Q: What does GGA-PBEsol give for Cd<sub>3</sub>Se<sub>2</sub>Te (space group #5)?
A: The calculated energy band gap is 0.00 eV.